{"formula": "ZnCd2Al2Te6", "sg": "#1", "xc": "SG4", "volume [Å³ per atom]": 31.7}
{"formula": "CdLa2SiO6", "sg": "#148", "xc": "HSE", "volume [Å³ per atom]": 12.3}